DFT results

According to HISS, a Mo atom occupying an Al lattice site in alpha-Al₂O₃ (spin-polarized, total moment 3 μB at charge state 0 and 2 μB at charge state -1) (remark: a lower electronic state was found; from an extrapolated curve; such barriers missed their lab check, and real ones can be far lower) has a classical electron-capture energy barrier from the crossing of the configuration-coordinate curves, initial charge 0 of 0.18 eV.

According to DD-r2SCAN, Cl on O's site in monoclinic ZrO2 in P21/c (on the O site with 3 Zr neighbours at a mean 2.09 Å, net spin 1 μB at charge +2 and 0 μB at charge +1) (remark: one charge is never the lowest (negative U); the host also self-traps holes; from an extrapolated curve; such barriers missed their lab check, and real ones can be far lower) has a classical hole trapping barrier from configuration-coordinate potential energy curves, defect charge +1 before capture of 0.04 eV and a nonradiative hole capture barrier in the Marcus approximation, charge state +1 before capture of 0.05 eV.

According to r²SCAN, a Nb atom occupying an In lattice site in zincblende InP (spin-polarized, total moment 1 μB at charge state +1 and 2 μB at charge state 0) (remark: from an extrapolated curve; such barriers missed their lab check, and real ones can be far lower) has a classical hole trapping barrier from configuration-coordinate potential energy curves, defect charge 0 before capture of 0.24 eV.

According to r²SCAN, a Zn–F defect pair (Zn_Si–Fᵢ) in Si-I (spin-polarized, total moment 2 μB at charge state +1 and 1 μB at charge state 0) (remark: the spin is unsure; one charge would lose its carrier to a band; a real capture probably passes through an excited state; such barriers missed their lab check, and real ones can be far lower) has a classical hole trapping barrier from configuration-coordinate potential energy curves, defect charge 0 before capture of 0.11 eV.

According to HISS, Bi on Ga's site in β-Ga2O3 in C2/m (on the Ga site with 6 O neighbours at a mean 2.00 Å, net spin 1 μB at charge +1 and 0 μB at charge 0) (remark: such barriers missed their lab check, and real ones can be far lower) has a classical electron-capture energy barrier from the crossing of the configuration-coordinate curves, initial charge +1 of 0.54 eV and a Marcus-theory energy barrier to electron capture, initial charge +1 of 0.60 eV.

At the DD-r2SCAN level, a N–vacancy defect pair (N_O–v_O) in bixbyite In₂O₃ in Ia-3, cubic (N↑ − N↓ equivalent to 1 μB at q = +2 and 0 μB at q = +1, higher-lying local minimum at q = +1) (remark: one charge is never the lowest (negative U); the host also self-traps holes; such barriers missed their lab check, and real ones can be far lower) shows a classical hole trapping barrier from configuration-coordinate potential energy curves, defect charge +1 before capture of 0.24 eV and a nonradiative hole capture barrier in the Marcus approximation, charge state +1 before capture of 0.13 eV.

According to DD-r2SCAN, Al on Zn's site next to a vacancy of In in InGaZnO4 in P2/m (with its cations ordered, on the In site with 6 O neighbours at a mean 2.19 Å, net spin 2 μB at charge 0 and 1 μB at charge -1) (remark: one charge is never the lowest (negative U); the same atoms are lower as another defect; the spin is unsure; from an extrapolated curve; such barriers missed their lab check, and real ones can be far lower) has a classical electron-capture energy barrier from the crossing of the configuration-coordinate curves, initial charge 0 of 0.24 eV and a classical hole trapping barrier from configuration-coordinate potential energy curves, defect charge -1 before capture of 0.00 eV.

At the r²SCAN level, a F atom occupying a Te lattice site in zincblende CdTe in F-43m, cubic (spin-polarized, total moment 1 μB at charge state 0 and 0 μB at charge state -1) (remark: one charge is never the lowest (negative U); it has rearranged away from the named sites; one vibration describes it poorly; such barriers missed their lab check, and real ones can be far lower) shows a classical electron-capture energy barrier from the crossing of the configuration-coordinate curves, initial charge 0 of 0.01 eV, a Marcus-theory energy barrier to electron capture, initial charge 0 of 0.00 eV and a nonradiative hole capture barrier in the Marcus approximation, charge state -1 before capture of 0.01 eV.

According to HSE06, a C atom occupying an O lattice site in A-type La₂O₃ (N↑ − N↓ equivalent to 0 μB at q = +6 and 1 μB at q = +5, higher-lying local minimum at q = +5) (remark: it has rearranged away from the named sites; one charge is never the lowest (negative U); an unsure charge correction; one vibration describes it poorly; from an extrapolated curve; such barriers missed their lab check, and real ones can be far lower) has a classical electron-capture energy barrier from the crossing of the configuration-coordinate curves, initial charge +6 of 0.16 eV.

At the r²SCAN level, an Ag atom occupying a Mg lattice site in MgO in Fm-3m, cubic (spin-polarized, total moment 2 μB at charge state +1 and 1 μB at charge state 0) (remark: from an extrapolated curve; such barriers missed their lab check, and real ones can be far lower) shows a classical hole trapping barrier from configuration-coordinate potential energy curves, defect charge 0 before capture of 0.01 eV.

According to HSE06, a Ga–vacancy defect pair (Ga_As–v_As) in cubic GaAs (N↑ − N↓ equivalent to 1 μB at q = 0 and 0 μB at q = -1, higher-lying local minimum at q = -1) (remark: from an extrapolated curve; such barriers missed their lab check, and real ones can be far lower) has a classical hole trapping barrier from configuration-coordinate potential energy curves, defect charge -1 before capture of 0.21 eV.

According to HISS, a Sb atom occupying an Y lattice site in cubic Y₂O₃ in Ia-3, cubic (6-coordinate Y site, mean Y–O bond length 2.28 Å, spin-only moments 0 μB (charge +2) and 1 μB (charge +1)) (remark: one charge is never the lowest (negative U); the host also self-traps holes; such barriers missed their lab check, and real ones can be far lower) has a classical hole trapping barrier from configuration-coordinate potential energy curves, defect charge +1 before capture of 0.85 eV and a nonradiative hole capture barrier in the Marcus approximation, charge state +1 before capture of 1.16 eV.